We ran HSE06+D3 on the neutral point defect Hf_Pt in trigonal PtTiHfS6 in P3m1 (36-atom cell) and found that its calculated widest gap near the Fermi level is 1.091 eV and its calculated gap between filled and empty levels is 1.091 eV. When a two-dimensional (2D) nanosheet of monoclinic TlAuBr4 in C2/m (4 layers) is calculated with r2SCAN+rVV10, the ionization energy is 6.91 eV. We ran PET-MAD-S 1.6 (machine-learned potential) on the point defect S_As (site 4 of 4) in triclinic Al4GaPAs4 in P1 (1 in 12) and found that its substitution energy is -0.63 eV. When tetragonal CrW4Ta3 in P4/mmm is calculated with PET-OMat-S (machine-learned potential) (remark: without LO-TO splitting), the highest zone-center phonon is 299 cm⁻¹. When the (11-20) surface of CdZn4Se2Te3 in R3m (4.2 Å film) is calculated with HSE06, the calculated band gap is 3.17 eV. We ran HSE06 on the point defect Zn_Al (site 2 of 2) in orthorhombic ordered Ga0.4Al0.6N in Imm2 (1 in 15) (remark: doubtful: it includes the strain energy of another functional's geometry) and found that its substitution energy is 5.29 eV. When the tetragonal PdMoHf4 (110) surface in P4/mmm (9.4 Å film) is calculated with optB88-vdW, the density of states within about 0.2 eV of the Fermi level is 1.158 states/eV per atom. We ran r²SCAN on tetragonal Ni2PtFe in I-4m2 and found that its elastic constant C13 is 172.5 GPa, its elastic constant C33 is 308.6 GPa, its elastic constant C44 is 99.62 GPa, its largest spin moment on one atom is 3.276 μB and its Poisson's ratio (Hill average) is 0.323. We ran r²SCAN on the neutral point defect V_As in tetragonal Ag2MgAsS4 in I-4 (32-atom cell) and found that its density of states within about 0.4 eV of the Fermi level is 0.286 states/eV per atom. When orthorhombic GaRu2V2 in Cmcm is calculated with HSE06 (remark: doubtful: it includes the strain energy of another functional's geometry), the formation energy is -0.52 eV per atom. When P substituting for O in Ni2GeO4 in Fd-3m (1 in 32) is calculated with r²SCAN, the substitution energy is 5.36 eV. We ran TM on Au substituting for In in PtIn2 in Fm-3m (1 in 16) and found that its density of states within about 0.4 eV of the Fermi level is 0.390 states/eV per atom. We ran r²SCAN on Ca8Bi3AsO2 in Amm2 and found that its mean distance from As to its 9 nearest neighbours is 3.206 Å. When Ba substituting for Ta in M-YTaO4 in C2/c (1 in 4) is calculated with r2SCAN+rVV10, the net spin moment of the cell is 3 μB and the largest spin moment on one atom is 0.500 μB. When the neutral point defect Sn_Ti (next to 2 Sn and 10 Ti) in tetragonal SnTi8 in I4/mmm (27-atom cell, Sn-rich) is calculated with HSE06 (remark: doubtful: it includes the strain energy of another functional's geometry), the formation energy is -0.64 eV. When the monoclinic Ti2Te3 (010) surface in C2/m (7.5 Å film) is calculated with HSE12s, the electron affinity is 4.17 eV. When the (11-20) face of karelianite (V2O3) (9.5 Å film) is calculated with r2SCAN+D3(BJ), the magnetic moment is 0.80 μB per atom. When O substituting for N in RhCo3N in Pm-3m (1 in 8) is calculated with PBEsol, the substitution energy is -0.74 eV. When Sb substituting for As in CoAsS in P213 (1 in 8) is calculated with LDA, the calculated widest gap near the Fermi level is 0.777 eV and the calculated gap between filled and empty levels is 0.777 eV. Measurements on undoped CoAsS (cobaltite, Pca21) find a band gap of 0.5 eV. When the neutral point defect Fe_Ge (next to 6 Fe) in monoclinic CoFe5Ge6 in P2/m (24-atom cell, from the pure elements) is calculated with PET-OMat-S (machine-learned potential), the formation energy is 0.93 eV. We ran MS1 on BaCuSe2 in P4/nmm (remark: doubtful: it includes the strain energy of another functional's geometry) and found that its formation energy is -1.18 eV per atom. When the point defect Cu_Sc in B1 ScS (1 in 16) is calculated with AM05 (remark: doubtful: it includes the strain energy of another functional's geometry), the substitution energy is 2.70 eV. We ran r²SCAN on the tetragonal InBa2O3Cl (100) surface in P4/nmm (10.5 Å film) and found that its ionization energy is 4.65 eV. We ran HSE06 on the tetragonal Ga2NiRuCa (100) surface in I-4m2 (8.3 Å film) (remark: doubtful: it includes the strain energy of another functional's geometry) and found that its surface energy is 1.53 J/m².